First-principles data

Task: estimate the HSE06 ΔSCF on r²SCAN+rVV10 geometries result for a surface N atom (bonded to 2 H and 2 Si; donating an H bond to Cl, donating an H bond to N; 2.1 Å below the adsorbate-free surface's top heavy atom) beside reacted HCl (split into Cl (with no bond to the surface) and H (on N)) on amorphous Si2N2O with 1.7 NH2, 3.4 OH and 3.4 NH per nm² (adsorbate coverage of 0.85 per nm²) (remark: its lab check passed, but had no case like this; one small patch, and a learned potential made the glass; the surface is metastable, as it has a lower form; other products may be lower).
Answer: N 1s core ionization energy (relative to the vacuum level of the surface with no adsorbate, calibrated using one experimental peak) 404.25 eV and XPS chemical shift of N 1s from the substrate component 1.99 eV

Q: What does transition-state theory on rev-vdW-DF2//r²SCAN+rVV10 give for the reaction O-H* + Hf(NMe2)4 → O-Hf(NMe2)3* + HNMe2 (Hf(NMe2)4 = tetrakis(dimethylamido)hafnium) at a full inhibitor layer of aniline (bound by aniline + OH* → C6H6N* + H2O; 4.2 per nm²) on amorphous HfO2 with 6.7 OH per nm² (1.19 nm² cell, gas at 10 Pa) (remark: not checked against measurements; a surface atom is drawn up, over an unknown barrier; an unconfirmed saddle; one patch of a glass that a learned potential made; with estimated vibrations)?
A: The log10 of the first-order rate constant for reaction of the adsorbed species, in s⁻¹, at 250 °C is -13.0.

Task: estimate the r²SCAN on HSE06 geometries result for substitutional Ti on the Ga site in gallium nitride (charge 0, spin 1/2, about Cs symmetry, nucleus: Ga with 4 N at 1.94 to 1.95 Å, 3.2 Å from the atom with the most spin, mean of 2 alike) (remark: the sign means little, as η is near 1).
Answer: CQ(⁶⁹Ga) 2.75 MHz

Q: What does RPBE//rev-vdW-DF2 give for atomic Ti adsorbed on Si/Ti-terminated C54-TiSi2(131) (axes a < b < c) (remark: the same calculation in rev-vdW-DF2 missed its lab check)?
A: The E_f vs. bulk Ti is 0.27 eV.

Q: What does HSE06 give for P in an interstitial position in ordered In0.75Al0.25As (space group P-43m) (ordered alloy) (remark: a lower state may be missing; this method missed its lab check on levels)?
A: The ZPL (h⁺ capture at q = 0) is 0.84 eV and the relaxation energy for hole capture in charge state 0 is 0.76 eV.

Q: What does LC-ωPBE-D3(BJ)/SMD//B3LYP-D4 give for the aqueous cleavage of the Ge-Ge bond of GeH2(GeH3)-GeH3 (a cluster model of germanium) by HO2⁻ (keeping its O-O bond) (with 3 extra water molecules treated explicitly, 1 mol L⁻¹ etchant, direct pathway involving no adduct) (remark: this method missed its lab check)?
A: The Gibbs free energy of the reactant complex relative to the separated reactants at 25 °C is 17.5 kJ mol⁻¹, the relative Gibbs energy ΔG of the intermediate (bond cleaved, incoming group bound to the central atom, 25 °C, separated reactants as zero) is 108.0 kJ mol⁻¹, the free energy of the hydrogen-transfer transition state TS2 with respect to the isolated reactants at 25 °C is 115.6 kJ mol⁻¹ and the Gibbs free energy of the product complex relative to the separated reactants at 25 °C is 38.2 kJ mol⁻¹.

Q: What does HSE06 ΔSCF on r²SCAN geometries give for an O atom (of a hydroxyl; neighbours Zn at 1.94 Å (which has 4 O), In at 2.11 Å (5 O); H at 0.990 Å; 0.99 Å from the defect) at interstitial H (charge +1; as a hydroxyl; nearest metals Zn at 2.5 Å, In at 2.6 Å, Ga at 2.9 Å, Zn at 2.9 Å and Zn at 3.1 Å) in a-InGaZnO4 obtained at a quenching rate of 3 K ps⁻¹ (remark: a learned potential made the glass; includes a lasting rearrangement of the glass; without the cell's charged background, about 0.2 eV higher per unit of positive charge)?
A: The core-electron binding energy shift ΔCEBE of O 1s from the O mean in the defect-free film is 0.98 eV.

Task: estimate the HSE06 result for Ni in an interstitial position in rutile titanium dioxide (μi = μi(pure element) for every species) (remark: a lower state may be missing; not converged with the cell's size; a hybrid suits this metal reservoir poorly; not checked against measurements).
Answer: E_f(q = +1, EF = E_VBM) -1.50 eV

Q: What does r²SCAN + harmonic transition-state theory give for defect-free O site near the all-amorphous interface of HfO2 on InGaZnO4 (6.5 Å into the amorphous InGaZnO4 from interface 2, total charge +1, reaction: O-H → H on another O, sought towards the channel's middle) (remark: one path at one site in one model; only H's modes are counted; no tunnelling; not checked against measurements)?
A: The forward H/D kinetic isotope effect at 125 °C is 3.8, the forward H/D kinetic isotope effect at 400 °C is 2.4, the deuterium kinetic isotope effect (kH/kD) for the backward reaction at 125 °C is 3.5 and the deuterium kinetic isotope effect (kH/kD) for the backward reaction at 400 °C is 2.3.

Q: What does PBEsol give for ZrSi2 with an amorphous structure (melt-quench model) (remark: a learned potential made the glass)?
A: The minimum Zr–Zr interatomic distance is 2.94 angstrom, the separation of the closest Zr–Si pair is 2.55 angstrom and the minimum Si–Si interatomic distance is 2.29 angstrom.

Q: What does HSE06 give for substitutional C on the Si site neighboring substitutional B on the Si site in beta-silicon nitride (space group P6_3/m) (charge +1, spin 1, about Cs symmetry, nucleus: N with 1 B at 1.57 Å and 2 Si at 1.73 Å, 2.45 Å from the atom with the most spin, mean of 2 alike)?
A: The p-orbital spin population in the atom's PAW sphere is 0.068 electrons.

Task: estimate the PBEsol on r²SCAN geometries result for Ag substituting for Ta in amorphous Ta4N (site-averaged) (remark: not checked against measurements; a learned potential made the glass; sites were chosen for an easy hop of the host's atom).
Answer: solute–vacancy binding energy for an adjacent Ta vacancy (positive = attraction) 0.14 eV